{"formula": "reaction Mo(N(CH3)2)4(g) → Mo(s) + 4 CH3NCH2(g) + 2 H2(g)", "xc": "ωB97M-V with measured sublimation enthalpies", "remark": "this method missed its lab check", "Δ_rH(298 K) [eV]": 1.88}